{"formula": "Ba2PbZrO6", "sg": "P4/mmm, #123", "xc": "MACE-MPA-0 (machine-learned potential)", "bulk modulus [GPa]": 124}